DFT results

AlBN2(100) slab (space group P-4m2, #115), film 7.0 angstroms in thickness / HSE12s / computed minimum direct energy gap 3.792 eV
Au2Nb3 (space group I4/mmm, #139), Mn_Au, substituted fraction x = 1/10 / DFT-PBEsol / unit cell dimension a 3.360 Å / lattice constant c 15.17 Å / ⟨d_NN⟩ (dopant site, 14-fold coordination) 2.977 Å / ΔV/V (per-atom volumes) -0.760 %
BSF (space group P21/m), Se substituting for S, 1 in 16 / r2SCAN+D3(BJ)-ATM (remark: doubtful: the cell isn't fully relaxed) / computed largest spacing between adjacent energy levels near the Fermi level 3.132 eV / computed gap between the highest occupied and lowest unoccupied levels 3.132 eV
PtZrGe(001) slab (space group Pnma, #62), film 3.8 angstroms in thickness / DFT-r2SCAN / surface formation energy 1.95 J m⁻²
TiIn2ZnO6 (space group R3, #146), neutral O_i, 40-atom host supercell, chemical potentials taken from the elemental phases / DFT-PBEsol / energy of formation 1.28 eV
SiGe (space group R3m), neutral Si vacancy (site 2 of 8), 48-atom cell / DFT-r2SCAN / average outward movement of the atoms coordinating the defect site -0.566 Å / maximum host-atom displacement Δr_max 1.975 Å
Cu2NaH2Se2O10 (space group C2/m, #12), neutral V_Cu, 34-atom host supercell, chemical potentials taken from the elemental phases / MS-B86bl (remark: doubtful: it includes the strain energy of another functional's geometry) / energy of formation 3.81 eV
Mg3La4 (space group Cmmm), neutral Mg vacancy (site 1 of 2), 28-atom cell, Mg-rich / DFT-r2SCAN / energy of formation 0.93 eV
Cu2ZnSiS3Te (space group Cm), (010) surface, 7.5 Å film / DFT-HSE06 / IP 6.25 eV
Ni2Ge3O8(110) slab (space group C2/m, #12), film 4.9 angstroms in thickness / DFT-r2SCAN / surface formation energy 1.39 J m⁻²
Zn2HgMgSe4 (space group I-42m, #121), Cu_Zn, substituted fraction x = 1/8 / r2SCAN+D4 (remark: doubtful) / net spin magnetic moment per cell 0.379 Bohr magnetons / largest local magnetic moment (spin contribution) 0.139 Bohr magnetons
CrIr3 (space group Pm-3m), (111) surface, 4.4 Å film / DFT-PBEsol / magnetic moment 0.00 μ_B/atom
SnIrNp(10-10) slab (space group P-62m, #189), film 6.3 angstroms in thickness / PBEsol+SOC / magnetic moment 1.09 μ_B/atom
Au8PdMg2 (space group C2/m, #12) / mBEEF (remark: doubtful: it includes the strain energy of another functional's geometry) / E_form -0.41 eV atom⁻¹
Ni5Si(010) slab (space group Pmmn, #59), film 10.9 angstroms in thickness / HSE03 (remark: doubtful: the cells may be in different spin or electronic states, so their differences needn't come from the stated change) / density of electronic states g(E) within roughly 0.2 eV on either side of the Fermi level 0.268 states/eV per atom / spin polarisation near the Fermi level -3.32 % / largest local magnetic moment (spin contribution) 0.840 Bohr magnetons
Sn3Ni (space group P63/m, #176) / DFT-HSE06 / computed bandgap 0.00 eV
Cr4V3(11-20) slab (space group R3m, #160), film 10.1 angstroms in thickness / DFT-r2SCAN / density of electronic states g(E) within roughly 0.2 eV on either side of the Fermi level 0.885 states/eV per atom
GaNi2Mg, film, in (110) orientation,, about 8 Å thick, with indium in place of the outermost gallium / DFT (LDA) (remark: doubtful) / density of electronic states g(E) within roughly 0.2 eV on either side of the Fermi level 0.471 states/eV per atom
Ti6C2O(001) slab (space group P42/mnm, #136), film 18.3 angstroms in thickness / DFT-HSE06 / computed bandgap 0.00 eV
Co2SrPAs (space group I4mm, #107), Ir_Co, substituted fraction x = 1/10 / BEEF-vdW / density of electronic states g(E) within roughly 0.4 eV on either side of the Fermi level 0.677 states/eV per atom / spin polarisation near the Fermi level 16.62 % / net spin magnetic moment per cell 3.235 Bohr magnetons / largest local magnetic moment (spin contribution) 0.433 Bohr magnetons
MnPdTe4, (010) film, about 8 Å thick ({11-20} on the underlying hexagonal axes), with Ni for the outermost Mn / DFT-PBEsol / work function Φ 4.78 eV
Sb4SSeTe4 (space group Cm, #8) / SevenNet-l3i5 (machine-learned potential) (remark: doubtful: it includes the strain energy of another functional's geometry) / E_form -0.14 eV atom⁻¹
GaFe2Ti3(110) slab (space group P4/mmm, #123), film 4.1 angstroms in thickness / rMS-RPBEl / work function Φ 4.05 eV
Rh2NbTa5 (space group P-4m2, #115), neutral V_Rh, supercell of 32 atoms / DFT-HSE06 / density of electronic states g(E) within roughly 0.4 eV on either side of the Fermi level 0.568 states/eV per atom
H2Al2TeSeO10 (space group C2, #5) / DFT-r2SCAN (remark: doubtful: the cell and its end members may not have kept one structure) / ΔE_mix vs. C2/c HAlTeO5 and C2/c HAlSeO5 6.156 meV atom⁻¹
Co4Rh2Ni5 (space group P1) / DFT-PBEsol / density of electronic states g(E) within roughly 0.4 eV on either side of the Fermi level 1.286 states/eV per atom / spin polarisation near the Fermi level -40.78 % / largest local magnetic moment (spin contribution) 1.806 Bohr magnetons / ΔE_mix vs. P-1 Rh6Ni5 and P-1 Co6Ni5 12.87 meV atom⁻¹
AgLaBaS3 (space group C2/m, #12), neutral La_Ag, supercell of 36 atoms / DD-RSH-CAM (remark: doubtful: the moment doesn't fit the electron count, so bands are partly filled on this k-mesh) / computed largest spacing between adjacent energy levels near the Fermi level 1.976 eV / computed gap between the highest occupied and lowest unoccupied levels 0.000 eV / net spin magnetic moment per cell 1 Bohr magnetons / largest local magnetic moment (spin contribution) 0.181 Bohr magnetons
SnNi2Sb (space group P-6m2, #187), neutral V_Sb, supercell of 32 atoms / optB86b-vdW / density of electronic states g(E) within roughly 0.4 eV on either side of the Fermi level 0.533 states/eV per atom
Zn7NiCa2 (space group C222, #21) / DFT-HSE06 (remark: doubtful) / density of electronic states g(E) within roughly 0.4 eV on either side of the Fermi level 0.350 states/eV per atom
Al4Ni2Co (space group C2/m, #12) / WC (remark: doubtful: it includes the strain energy of another functional's geometry) / E_form -0.49 eV atom⁻¹
Cu13Pt2 (space group P-1, #2) / EAM (force field) / bulk modulus K 137 GPa
barium hexafluoronickelate(IV) (space group R-3m, #166) / r2SCAN+rVV10 / E_form -2.82 eV atom⁻¹